Simulation summary

formula & space group & method & result & experiment \\
\hline
TiZrSr2O6 & Fm-3m & DFT (r2SCAN) & computed energy gap 2.92 eV & - \\
Zn3P2 & Pn-3m & PBE+D3(BJ) & computed energy gap 0.00 eV & Zn3P2 (tetragonal, P42/nmc): band gap = 1.5 eV (direct) \\
Ca2P & R-3m & PBE+D3(BJ) & crystallographic density Dx 1.883 g/cm³; mean distance to the closest neighbouring atom 2.807 Å; cell length a 4.157 Å; lattice constant c 19.64 Å; average distance from the P site to its 6 nearest neighbors 2.807 Å & - \\
Ba2Bi2Te5 & P-3m1 & rVV10 & electronic density of states near the Fermi level (within about 0.2 eV) 1.133 states/eV per atom & - \\